Simulation summary

DD-r2SCANH predicts that Cs2SnBr2Cl4 [I4/mmm] has a calculated energy separation between the highest filled and lowest empty states of 4.972 eV.
LDA gives V(Sn)^0 (next to 6 Se) in Sn2ZrSSe5 [Cm] (27-atom host supercell) (remark: doubtful: the cell, or its vacuum, may be too small for this result) a calculated energy separation between the highest filled and lowest empty states of 0.000 eV.
PBEsol predicts that Hg2B23P10As10Sb5 [P1] (pair in the close arrangement) has a calculated energy separation between the highest filled and lowest empty states of 0.000 eV.
HSE06 predicts that a neutral Ga-on-P antisite in GaAlPSb [P2/m] (32-atom cell) has a calculated energy separation between the highest filled and lowest empty states of 0.000 eV.
HSE06 gives silver copper bismuth fluoride (AgCu2BiF8) [I422] a calculated energy separation between the highest filled and lowest empty states of 3.662 eV and a maximum spin magnetic moment on a single atom of 0.823 μ_B.
WC predicts that Li(Zr) in cubic zirconium(IV) nitride (sublattice concentration 1/12) has a calculated energy separation between the highest filled and lowest empty states of 0.000 eV.
PBEsol predicts that As(S) (4-fold site) in a sheet of HRhS2 (sublattice concentration 1/16) has a calculated energy separation between the highest filled and lowest empty states of 0.000 eV.
DD-r2SCANH gives Zn(Si) (site 4 of 4) in 8H-silicon carbide [P63mc] (3.12% Zn-doped) a calculated energy separation between the highest filled and lowest empty states of 0.000 eV.
r2SCAN+D3(BJ) gives In7TiAs5Sb3 [Cm] (intermediate pair) a calculated energy separation between the highest filled and lowest empty states of 0.000 eV.
AK13 predicts that a neutral Ni-on-As antisite (site 2 of 2) in Hf3Ni4As4 [Fmm2] (33-atom cell) has a calculated energy separation between the highest filled and lowest empty states of 0.000 eV.
HSE06 gives Nb2TaAsP2 [Imm2] a calculated energy separation between the highest filled and lowest empty states of 0.000 eV.
DD-RSH-CAM gives P(O) in rhombohedral lanthanum gallate [R-3c] (4.17% P-doped) (remark: doubtful) a calculated energy separation between the highest filled and lowest empty states of 2.004 eV.
PBEsol predicts that As(N) (site 1 of 4) in indium gallium nitride (In4Ga3N7) [I-4m2] (14.3% As-doped) has a calculated energy separation between the highest filled and lowest empty states of 0.000 eV.
LDA predicts that V(Te)^0 (site 1 of 4) in Sn2Ge3SeTe4 [Cm] (30-atom host supercell) has a calculated energy separation between the highest filled and lowest empty states of 0.000 eV.
HSE06 predicts that Bi(Te) (next to 2 Ac, 3 Na and 1 Sb) in AcNa2SbTe4 [P2/m] (sublattice concentration 1/16) has a calculated energy separation between the highest filled and lowest empty states of 0.000 eV.
HSE06 gives As substituting for Se (site 3 of 6) in Ge8SSe6Te [P1] (1 in 12) (remark: doubtful: it relaxed to a cell whose proportions differ from the given one's by over 8%) a calculated energy separation between the highest filled and lowest empty states of 0.000 eV.